{"compound": "Li3U2ZrS6", "space_group": "C2/m", "method": "DFT-r2SCAN", "total magnetic moment per atom [μB/atom]": 0.00}
{"compound": "Cr₃CP", "space_group": "Cmcm", "method": "DFT-r2SCAN", "total magnetic moment per atom [μB/atom]": 0.00}
{"compound": "V₂Ta₄C₃S₃", "space_group": "C2/c", "method": "DFT-r2SCAN", "total magnetic moment per atom [μB/atom]": 0.00}
{"compound": "Y", "space_group": "R-3m", "method": "DFT-r2SCAN", "total magnetic moment per atom [μB/atom]": 0.00}
{"compound": "Mn₄BaSb₁₂", "space_group": "Im3̄", "method": "r2SCAN+rVV10", "total magnetic moment per atom [μB/atom]": 0.00}
{"compound": "FeLa₂B₁₀", "space_group": "Pbam", "method": "DFT-r2SCAN", "total magnetic moment per atom [μB/atom]": 0.00}
{"compound": "Cu8Fe2O5(PO4)4", "space_group": "C2", "method": "r2SCAN+U", "total magnetic moment per atom [μB/atom]": 0.00}
{"compound": "C14H8Cl2FeN5S2", "space_group": "P-1", "method": "r2SCAN+rVV10", "total magnetic moment per atom [μB/atom]": 0.00}